Computed values

Q: What does GGA-PBEsol give for the Cr_Ga defect in β-gallium sesquioxide (C2/m) (octahedral Ga site, charge state +1, 2 unpaired electrons) (remark: its small supercell probably lowers the symmetry; sensitive to a small gap between the defect's levels)?
A: The stretching force constant between Cr and O (the nearest O) is 8.3 eV/Å², the stretching force constant between Cr and O (the 2nd to 3rd nearest O) is 5.6 eV/Å², the stretching force constant between Cr and O (the 4th nearest O) is 3.7 eV/Å² and the stretching force constant between Cr and O (the 5th to 6th nearest O) is 3.0 eV/Å².